r2SCAN run on La3Ag2Ga4 in C2/m, no. 12 finished: La 5d orbital occupancy per atom = 2.1, La 5d-band center vs. E_F (occupied states) = -2.39 eV, La 4f orbital occupancy per atom = 0.2, La 4f-band center vs. E_F (occupied states) = -1.68 eV, Ag 4d orbital occupancy per atom = 9.7, Ag 4d-band center vs. E_F (occupied states) = -5.38 eV